{"compound": "Cu2MnZrF8", "space_group": "I-4", "method": "r2SCAN", "largest spin moment on one atom [μB]": 4.650}